formula & method & softest optical mode frequency at q = 0 (negative if unstable) [1/cm] \\
\hline
2H-TaS2 & DFT-LDA & 35.25 \\